Calculated properties

MgMn4Se2Te3 (space group I-4m2), spins alternating (110) planes
functional: DFT (r2SCAN)
density: 4.483 g/cm³
mean distance to the nearest neighbour: 2.628 Å

BiScCl6 (space group R-3)
functional: hybrid DFT (HSE06)
density: 3.541 g/cm³
mean distance to the nearest neighbour: 2.528 Å
lattice constant a: 6.519 Å
lattice constant c: 17.84 Å
mean distance from the Sc site to its 6 nearest neighbours: 2.500 Å